Na₄Mg₂Se₃S (space group Fmm2) by PBE0 (remark: doubtful: it includes the strain energy of another functional's geometry) => energy of mixing from Na2MgSe2 and Na2MgS2 in the P-4m2 structure 1.734 meV/atom